Simulation summary

## Li<sub>3</sub>V<sub>6</sub>O<sub>16</sub> (space group Pm), (10-4) face
r²SCAN results
γ<sub>surf</sub>: 0.5 J m-2

## Mg<sub>2</sub>Nb<sub>5</sub>O<sub>9</sub> (space group P4/mmm), (112) face
r²SCAN results
remark: perhaps lowered by a distortion
γ<sub>surf</sub>: 0.5 J m-2